Calculated properties

| formula | space group | case | functional | remark | result |
|---|---|---|---|---|---|
| rutile-structured TiO2 with Ti-site Sn substitution (1 in 8 f.u.) | - | (110) film clamped to the lattice of MoO2, space group Cm | DD-PBE0 on r2SCAN+rVV10 geometries | not checked against measurements | calculated band gap 3.55 eV |
| amorphous In-Zn mixed oxide with a molar In-to-Zn ratio of 2:1 | - | In atom (bonded to 6 O; 3.93 Å from the defect) at interstitial H (charge +1; as a hydroxyl; nearest metals Zn at 2.4 Å, Zn at 2.5 Å, In at 2.6 Å, In at 2.7 Å and In at 2.9 Å) | HSE06 on r2SCAN geometries | such values missed their lab check, which had only other elements; a learned potential made the glass | ¹¹⁵In nuclear quadrupole coupling constant (C_Q) -221 MHz |
| amorphous In-Ga-Zn oxide (In:Ga:Zn = 1:1:4) | - | In atom (with a share of the trapped electrons; neighbours O at 2.08, 2.13 and 2.14 Å; nearest metal In at 2.66 Å; 4.4 Å from the defect) at interstitial H (charge -1; as a hydroxyl; nearest metals Zn at 2.2 Å, Zn at 2.3 Å, In at 2.5 Å, Zn at 2.7 Å and Zn at 2.9 Å) | DFT (r2SCAN) | such values missed their lab check, which had only other elements; a learned potential made the glass; metals trap two of the electrons, and in HSE06 such forms are almost never as stable as charge +1; includes a lasting rearrangement of the glass | ¹¹⁵In nuclear quadrupole coupling constant (C_Q) -408 MHz; quadrupole asymmetry parameter η 0.24 |
| C | Fd-3m | slip by 1/2[1-10] on the (111) plane, in the shuffle set, with 10×10²⁰ free holes per cm³ | PBEsol on r2SCAN geometries | not checked against measurements | γ_usf, relaxed parallel as well as perpendicular to the slip plane 8732 mJ/m² |
| gaseous GeF4(OH2) | - | name: aquatetrafluorogermanium | ωB97M-V//ωB97X-D3(BJ) | DFT may falsely share the charge between the ion's pieces | adiabatic minus vertical energy of the cation (relaxed cation is a loose complex of fragments) -1.88 eV |
| bare Ru(0001) | - | full inhibitor layer of 1,2,4-triazole (bound by triazole → C2H3N3*), 1.57 nm² cell, 3.8 molecules per nm² | r2SCAN+rVV10 | - | surface work function 3.03 eV |
| Cu(111) surface covered with Me-amd ligands | - | 0.9 nm² cell, Me-amd: N,N'-dimethylacetamidinate | rev-vdW-DF2 | - | work function at a coverage of 1.1 per nm² 3.84 eV; average Bader charge per adsorbate at a coverage of 1.1 nm⁻² -0.45 e; work function at a coverage of 2.2 per nm² 3.26 eV; average Bader charge per adsorbate at a coverage of 2.2 nm⁻² -0.50 e; work function at a coverage of 3.3 per nm² 2.85 eV; average Bader charge per adsorbate at a coverage of 3.3 nm⁻² -0.52 e |
| F-43m GaAs host with nitrogen incorporated at 3.12% of the arsenic lattice positions (6.9×10²⁰ cm⁻³) | - | periodic array of neutral dopants, at the undoped r2SCAN lattice | DFT (r2SCAN) | not checked against measurements | calculated bandgap shift caused solely by the dopants' lattice strain 0.155 eV |
| magnesium oxide MgO | - | H interstitial defect, charge -1, Td symmetry | HSE06 at r2SCAN's lattice | - | mean H–Mg distance (defect H to 4 Mg neighbours) 1.767 Å |
| a-Al2O3 slab with 7.2 surface OH per nm² | - | reaction C6H15OSi* + H* → C6H16OSi at a full inhibitor layer of butyl(dimethylamino)dimethylsilane (bound by SiMe2(nBu)(NMe2) + H* → SiC6H15* + C2H7N; 2.7 per nm²), 1.11 nm² cell | transition-state theory on ωB97M-V//r2SCAN+rVV10 | r2SCAN+rVV10 missed its lab check on layers' densities and losses; one patch of a glass that a learned potential made; the slab has a lower form | Arrhenius activation energy for the forward reaction (250 °C) 0.42 eV; log10 of the forward reaction rate constant in s⁻¹, T = 250 °C 8.8; log10 of the reverse rate constant in s⁻¹ at 250 °C 11.3; activation energy from the local Arrhenius slope for gaseous product desorption at 250 °C 1.27 eV; log10 of the rate coefficient for desorption of the gaseous product in s⁻¹ at 250 °C 7.2 |
| amorphous Si3N4 surface with 4.3 NH2 nm⁻² and 4.3 NH nm⁻² | - | bis(tert-butylimido)bis(dimethylamido)molybdenum adsorbed, 2.33 nm² cell, gas at 10 Pa | transition-state theory on optB88-vdW//r2SCAN+rVV10 | not checked against measurements; one patch of a glass that a learned potential made; the slab has a lower form | log₁₀ of the equilibrium fractional surface coverage of the undissociated molecule at 250 °C, reactions excluded -3.4 |
| aqueous cleavage of the Si-O bond of Si(CH2SiH3)(OH)2-OSiH3 (a cluster model of a low-k film or a silane's monolayer) by HF | - | 3 further explicit waters, etchant at 1 mol/L, associative path | r2SCAN-D4/SMD//B3LYP-D4 | this method missed its lab check; in ωB97M-V/SMD it lies below a neighboring minimum, so is no barrier from that side | G(TS2) − G(separated reactants) for H transfer at 25 °C 44.9 kJ/mol; Gibbs energy ΔG of the Si–O bond-breaking transition state TS3 at 25 °C referenced to infinitely separated reactants 43.4 kJ/mol |
| Si | - | substitutional Pd, in its lowest form at each charge | hybrid DFT (HSE06) | the spin is unsure; a charge isn't stable at this strain | E_f(ε) − E_f(0) for charge state q = -1 with EF at the VBM, biaxial strain ε = -2% in the (001) plane, most favorable orientation -374 meV |
| gaseous Sn(OH)⁺ | - | singlet, cation of: hydroxotin | ωB97X-D3(BJ) | - | internuclear separation R(Sn–O) 1.860 Å |
| HCO adsorbed on the Ir (211) facet | - | - | rev-vdW-DF2 | - | total net Bader charge summed over the adsorbate atoms -0.31 e; adsorption-induced work function change at a coverage of one adsorbate per 1.09 nm² -0.16 eV; top harmonic vibrational frequency of the adsorbed species 2894 cm⁻¹ |
| SrPdIn | Pnma | r2SCAN structure, axes b < a < c | DFT (PBEsol) | - | vF (Fermi-surface average) 5.55 ×10⁵ m/s |
| Cu2O(100) with 5.6 bridging OH per nm² (a model of copper's native oxide), carrying the product of O-H* + Ru(PhEt)(Et-chd) → O-Ru(PhEt)(Et-chd·H)* | - | reaction Ru(PhEt)(Et-chd·H)* + H2 → RuH(PhEt)* + Et-chd·H2, 1.43 nm² cell, gas at 10 Pa | transition-state theory on r2SCAN+rVV10 | not checked against measurements; a lower path may exist; a spin crossing wasn't calculated; an unconfirmed saddle; its electronic state is in doubt; the path was followed in a higher electronic state; the saddle may be that of another motion; with estimated vibrations | log10 of the forward prefactor in s⁻¹ at 250 °C, with the adsorbed state as the initial state 11.4; log10 k_fwd (k_fwd in s⁻¹, adsorbed reactant) at 250 °C 2.0 |
| Al-Sc compound Al3Sc | Pm-3m | Ga atom occupying a Sc lattice site, rich limits set by the pure elements or spontaneous vacancies, ignoring other compounds | optB86b-vdW on r2SCAN geometries | not checked against measurements | Ga impurity formation energy in the Al-rich limit, referenced to bulk Ga 0.81 eV; Ga impurity formation energy in the Sc-rich limit, referenced to bulk Ga 2.73 eV |
| gaseous BaCl2 | - | name: barium dichloride | ωB97X-D3(BJ) | - | Hirshfeld charge of the barium atom 0.95 e; Hirshfeld net atomic charge on each chlorine -0.48 e |
| atomic bromine adsorbed as a layer on Hf/N-terminated HfN(100) | - | 1.03 nm² cell | optB88-vdW//rev-vdW-DF2 | not checked against measurements; the program warned about an electronic state | mean reaction energy per adsorbate for forming the adlayer from Br2(g), at 1.0 nm⁻² -3.13 eV; mean reaction energy per adsorbate for forming the adlayer from Br2(g), at 1.9 nm⁻² -3.08 eV; mean reaction energy per adsorbate for forming the adlayer from Br2(g), at 3.9 nm⁻² -2.99 eV; mean reaction energy per adsorbate for forming the adlayer from Br2(g), at 4.9 nm⁻² -2.97 eV; mean reaction energy per adsorbate for forming the adlayer from Br2(g), at 5.8 nm⁻² -2.84 eV; mean reaction energy per adsorbate for forming the adlayer from Br2(g), at 7.8 nm⁻² -2.74 eV |
| amorphous SiO2 with 4.1 OH per nm² | - | reaction [C4H9O3P]H* + Hf(MeCp)2Me(OMe) → [C4H9O3P]Hf(MeCp)2(OMe)* + CH4 (Hf(MeCp)2Me(OMe) = methoxo(methyl)bis(methylcyclopentadienyl)hafnium) at a full inhibitor layer of butylphosphonic acid (bound by BuPO3H2 + OH* → PC4H10O3* + H2O; 3.4 per nm²), 1.45 nm² cell | r2SCAN+rVV10 | not checked against measurements; one patch of a glass that a learned potential made; the slab has a lower form; the top may be a constrained point on the way into the layer | apparent barrier (transition state vs. separated reactants) 0.50 eV |
| dissociation of adsorbed CH3CH2CHCH2 into adsorbed CH3CHCHCH2 and H on Rh(211) | - | - | harmonic transition-state theory on rev-vdW-DF2 | this method missed its lab check on barriers | 200 °C forward rate constant, log10(k/s⁻¹) 12.6; 300 °C forward rate constant, log10(k/s⁻¹) 12.7; 400 °C forward rate constant, log10(k/s⁻¹) 12.8; log₁₀(k_−1/s⁻¹), reverse step, per site with θ = 1 for each reacting adsorbate, T = 300 °C 6.5; log10 of the reaction probability per incident gas molecule at 300 °C 0.0 |
| H3O⁺-assisted cleavage of the Zr–O bond by HF in water for the Zr(OH)2F-OZr(OH)3 cluster model of ZrO2 | - | 3 further explicit waters, etchant at 1 mol/L, its parts already together, a path on which the metal first binds the new group | LC-ωPBE-D3(BJ)/SMD//B3LYP-D4 | this method missed its lab check; includes the metal's uptake of water; the metal may hold too few waters; forms with a further bridge, which can be much lower, were left out | fourth transition-state free energy with respect to infinitely separated reactants (zirconium–oxygen bond cleavage, 25 °C) -118.5 kJ/mol; G_rel of the product complex (25 °C, reference: infinitely separated reactants) -138.3 kJ/mol |
| amorphous ZrO2 | - | reaction Zr-O + H2O → Zr-OH + H-O of one molecule with one Zr-O bond, at one 2.05 Å bond picked as typical, with the attacked Zr bonded to 6 O, and the leaving O to 3 Zr at angles of 99° and 125° to the bond | PBE0-D3(BJ) on r2SCAN+rVV10 geometries | not checked against measurements; a learned potential made the glass; other bonds change too; the search is unsure in glasses with a metal | encounter complex energy relative to the infinitely separated molecule and glass 0.98 eV |
| amorphous 2:2:1 indium-gallium-zinc oxide | - | O atom (bonded to 3 In and 1 Ga; to 2 In and 1 Ga without the defect; 3.30 Å from the defect) at interstitial H (charge -1; as H on metal; nearest metals In at 1.8 Å, In at 2.0 Å, Ga at 2.8 Å, In at 3.1 Å and Zn at 3.2 Å) | DFT (r2SCAN) | not checked against measurements; a learned potential made the glass; usually not the lowest form at this charge; without the cell's charged background, about 0.2 eV higher per unit of positive charge; with the core hole its sign may differ | initial-state O 1s core-level shift (CLS) from the mean O binding energy in the defect-free film 0.26 eV; initial-state oxygen 1s core-electron binding energy minus that of the same atom without the defect 0.03 eV |
| solid Zr(C4H9Se)2(C5H5)2 (C4H9Se has SMILES CC(C)(C)[Se-]) | - | molecular crystal, space group P41212, 4 formula units per primitive cell | rev-vdW-DF2 | this method missed its lab check on differences between like compounds; this functional's sublimation energies depend on the pseudopotentials | static energy of sublimation ΔE_sub, phonons and molecular vibrations excluded 141.9 kJ/mol; sublimation enthalpy ΔH_sub at 298 K 136.4 kJ/mol; static sublimation energy without molecular relaxation 152.3 kJ/mol; negative of the intramolecular strain energy in the crystal -10.4 kJ/mol |
| BaAg5 | P6/mmm | (10-10) top surface, current along [0001], single crystal with fully diffuse surfaces | r2SCAN + a Boltzmann size-effect model | not checked against measurements; its bulk resistivity comes from a calculation that missed its lab check | line resistivity at 295 K (5 nm CD, aspect ratio 1) 24.7 uOhm cm; line resistivity at 295 K (10 nm CD, aspect ratio 1) 18.2 uOhm cm; line resistivity at 295 K (20 nm CD, aspect ratio 1) 15.2 uOhm cm |
| polar orthorhombic (Pca21) Hf0.5Zr0.5O2 with Al on 6.25% of the cation sites and compensating vacancies on 1.56% of the O sites | - | clamped to the polar phase's (111) plane at -2% biaxial strain, in its own lowest orientation, one quasi-random Hf15Zr15Al2O63 cell | r2SCAN+rVV10 | not checked against measurements; the best-oriented polar phase is strongly distorted | shortest axis of the pseudocubic unit cell 5.026 Å; intermediate pseudocubic lattice constant 5.045 Å; maximum pseudocubic lattice parameter 5.216 Å |
| the gas-phase silylation ZnCl2 + Si2H6 → Zn(SiH3)Cl + SiH3Cl | - | - | PBE0-D3(BJ)//ωB97X-D3(BJ) | not checked against measurements | Δ‡H at 298 K (singlet PES, referenced to separated reactants) 104.2 kJ/mol |
| elementary step CH3CHCH2* → CH2CHCH2* + H* at the Co/Si-terminated (110) surface of CoSi2 | - | - | RPBE//rev-vdW-DF2 | - | activation energy (Ea) relative to the adsorbed reactant state 1.02 eV; transition-state energy referenced to the vapor-phase reactant 0.41 eV |
| non-defect O atom near the interface of a-InGa3Zn2O8 with an a-HfO2 overlayer | - | 3.0 Å into the amorphous HfO2 from interface 2, total charge +1, reaction: O-H → H on another O, sought towards the channel's middle | HSE06 + transition-state theory with a kT/h prefactor | one path at one site in one model; not checked against measurements | log10(k_forward [s⁻¹]), ZPE included, at 125 °C -3.2; log10(k_forward [s⁻¹]), ZPE included, at 400 °C 3.6; log10 of the reverse-reaction rate per second with zero-point vibrational energy correction, 125 °C -1.7; log10 of the reverse-reaction rate per second with zero-point vibrational energy correction, 400 °C 4.5 |
| LiMg2Ga | Fm-3m | - | PBEsol + Boltzmann transport with electron-phonon scattering | the same calculation in r2SCAN missed its lab check | phonon contribution to the electrical resistivity at 295 K 24.4 uOhm cm; carrier mean free path of the electrons at 295 K, as the ρλ product over the electron-phonon resistivity 7.83 nm |